formula & symmetry & case & theory & remark & theoretical energy gap [eV] & measured \\
\hline
STeW & - & nanosheet & HSE06@PBE & - & 1.87 & - \\
BaZnF2Cl2 & R-3m & - & HSE06@PBE & - & 5.36 & - \\
TaNbN2 & Pmma & - & vdW-DF & - & 0.00 & - \\
MoNi & R$\bar{3}$m, no. 166 & - & WC & - & 0.00 & - \\
ordered PbGe$_{0.5}$Si$_{2.5}$ & Cm, no. 8 & -1% uniaxial deformation along [010] & DFT-PBEsol & - & 0.00 & - \\
GaSb (gallium antimonide) & - & biaxially strained by +2% in the (001) plane & PBEsol+SOC & doubtful: so small a gap may close between the k-points & 0.05 & unstrained GaSb (cubic, F-43m): band gap 0.72 eV (300 K) \\
Ag$_{5}$AlSc$_{2}$ & R$\bar{3}$m, no. 166 & -3% uniaxial deformation along [11$\bar{2}$0] & DFT-r2SCAN & - & 0.00 & - \\
Rh2AgCu3 & Pm & - & revPBE & - & 0.00 & - \\
Sc2AlN3 & R3 & on the lattice of In2AlN3 & DFT-PBEsol & - & 3.00 & - \\
MoN$_{3}$Na & Pm$\bar{3}$m, no. 221 & - & DFT (LDA) & - & 0.00 & - \\
Br$_{2}$N$_{2}$NbW & P$\bar{6}$m2, no. 187 & - & DFT-r2SCAN & - & 0.00 & - \\
B$_{5}$In$_{3}$N$_{8}$ & C2, no. 5 & - & DFT-PBE & - & 2.08 & - \\